Computed values

Compound & Symmetry & System & Method & Result \\
\hline
Hg2Mg2Se3Te & No. 160 & -2% (11-20) biaxial strain & DFT (r2SCAN) & lowest Γ-point phonon frequency excluding acoustic modes (imaginary reported as negative) 17.39 cm⁻¹ \\
AlNiF6 & No. 12 & - & rVV10 & volume 11.3 Å³/atom \\